Formula; System; Functional; Remark; Result
wurtzite AlN with 41.7% Cr on the cation sublattice; no applied stress, one SQS realization with cell contents Al₂₈Cr₂₀N₄₈; DFT-HSE06; an electronic state is unsure; "static dielectric constant perpendicular to c at fixed strain 23.75; static relative permittivity ε_r along c at constant strain 14.57"
breakdown of CH₃N(C)CH₂ already adsorbed on Al/Co-terminated CoAl(110) into CH₃NC* and CH₂*; -; RPBE//rev-vdW-DF2; the program warned about an electronic state; E_a from the adsorbed reactant 0.96 eV